Crystal  Space group  Method  Result
CrHfTe  P4/nmm  r²SCAN+rVV10  density 9.12 g/cm³; energy above competing phases 433 meV/atom; cohesive energy 4.42 eV/atom; states at Fermi level 0.25 per eV per atom
Ni3IrO6  R3  r²SCAN+U  density 7.69 g/cm³